Compound	Space group	Theory	Remark	Result
Sr2PtZn3	No. 166	MACE-MPA-0 (machine-learned potential)	-	Voigt–Reuss–Hill shear modulus 21.91 GPa; Hill-averaged Young's modulus 57.68 GPa; C11 82.20 GPa; C12 38.06 GPa; C13 39.23 GPa; C33 73.49 GPa
NaLa2AgTe4	P2/m	PBEsol	-	Voigt–Reuss–Hill shear modulus 14.33 GPa; Hill-averaged Young's modulus 38.41 GPa; isotropic Poisson ratio (VRH) 0.340; aggregate compressional wave velocity V_P 3.118 km s⁻¹; polycrystalline shear wave velocity 1.535 km s⁻¹
SrZnP	No. 12	PBEsol	-	Voigt–Reuss–Hill shear modulus 27.96 GPa; Hill-averaged Young's modulus 71.97 GPa; isotropic Poisson ratio (VRH) 0.287; aggregate compressional wave velocity V_P 4.582 km s⁻¹; polycrystalline shear wave velocity 2.506 km s⁻¹
RaSr2Se3	No. 164	PET-MAD-S 1.6 (machine-learned potential)	-	Voigt–Reuss–Hill shear modulus 25.45 GPa; Hill-averaged Young's modulus 62.97 GPa; C11 71.23 GPa; C12 22.05 GPa; C13 26.14 GPa; C33 68.03 GPa
NiPt5Co2	No. 139	PET-OMat-S (machine-learned potential)	-	Voigt–Reuss–Hill shear modulus 90.15 GPa; Hill-averaged Young's modulus 235.7 GPa; highest Γ-point phonon frequency of the simulation cell 222.5 cm-1; E_mix (ref. Ni3Co and Pt3Co, both Pm-3m) -18.52 meV per atom; isotropic Poisson ratio (VRH) 0.307; aggregate compressional wave velocity V_P 4.365 km s⁻¹
ScAgSe2	P2/m	PET-OMat-S (machine-learned potential)	-	Voigt–Reuss–Hill shear modulus 17.22 GPa; Hill-averaged Young's modulus 46.37 GPa; isotropic Poisson ratio (VRH) 0.346; aggregate compressional wave velocity V_P 3.713 km s⁻¹; polycrystalline shear wave velocity 1.800 km s⁻¹; Debye temperature Θ_D from the average sound velocity 208.0 K
Y2ZnAl	Amm2	PET-MAD-S 1.6 (machine-learned potential)	-	Voigt–Reuss–Hill shear modulus 26.39 GPa; Hill-averaged Young's modulus 67.90 GPa; isotropic Poisson ratio (VRH) 0.287; aggregate compressional wave velocity V_P 4.376 km s⁻¹; polycrystalline shear wave velocity 2.393 km s⁻¹; Debye temperature Θ_D from the average sound velocity 274.1 K
MgHgO2	No. 166	MACE-MPA-0 (machine-learned potential)	-	Voigt–Reuss–Hill shear modulus 29.76 GPa; Hill-averaged Young's modulus 80.16 GPa; C11 127.8 GPa; C12 39.73 GPa; C13 45.20 GPa; C33 341.7 GPa
TaFeIr2	No. 119	PET-OMat-S (machine-learned potential)	not the ground state	Voigt–Reuss–Hill shear modulus 125.6 GPa; Hill-averaged Young's modulus 310.8 GPa; C11 354.6 GPa; C12 190.9 GPa; C13 115.1 GPa; C33 266.4 GPa
CsSrInCl6	P312	optB88-vdW	-	Voigt–Reuss–Hill shear modulus 4.39 GPa; Hill-averaged Young's modulus 11.88 GPa; C11 27.77 GPa; C12 18.85 GPa; C13 11.27 GPa
BaCaOSe	No. 186	SevenNet-0 (machine-learned potential)	-	Voigt–Reuss–Hill shear modulus 16.91 GPa; Hill-averaged Young's modulus 45.01 GPa; C11 70.31 GPa; C12 35.78 GPa; C13 34.80 GPa; C33 52.29 GPa
Mg3ZnSe4	No. 38	PET-OMat-S (machine-learned potential)	-	Voigt–Reuss–Hill shear modulus 17.98 GPa; Hill-averaged Young's modulus 47.81 GPa; isotropic Poisson ratio (VRH) 0.329; aggregate compressional wave velocity V_P 4.426 km s⁻¹; polycrystalline shear wave velocity 2.233 km s⁻¹; Debye temperature Θ_D from the average sound velocity 251.2 K